Simulation summary

Within r2SCAN+D3(BJ)-ATM, SrPO3F(001) surface (space group P21/c) (3.4-Å-thick slab) is found to have an ionization energy of 6.90 eV.
Zn4CdS2Se3(100) surface (space group Imm2) (7.9-Å-thick slab) was studied in DFT-HSE06, where its ionization energy equals 6.42 eV.
Within DFT-r2SCAN, RuTaPb2O6(11-20) surface (space group R-3) (5.6-Å-thick slab) is found to have an ionization energy of 4.20 eV.
MgRb2Cl2Br2(100) surface (space group I4/mmm) (12.5-Å-thick slab) was studied in DFT-PBEsol, where its ionization energy equals 5.77 eV.